Simulation summary

When LiGaSe2 [Ibam, No. 72] is calculated with mTASK, the reciprocal of the direction-averaged inverse hole effective mass is 0.596 m₀.